LiTa3S6 (space group P6322) was studied in r2SCAN, where its ρ equals 6.50 g/cm³, its energy above the lowest-energy combination of other phases equals -10 meV per atom, its crystal binding energy relative to isolated atoms equals 5.66 eV/atom and its density of states at the Fermi level equals 0.42 per eV per atom. Within G0W0 from r2SCAN, Tl3SbTeS2 (space group Cm) is found to have a calculated Eg (G0W0) of 1.37 eV. The (0001) surface of Ta12Nb12In7C12 (space group P-6m2) (slab: large) was studied in RPBE, where its RPBE-calculated adsorption energy E_ads for CO equals -0.02 eV. The (101) facet of Ru3Si (space group P4/mmm) was studied in r2SCAN, where its surface energy γ equals 2.56 J/m².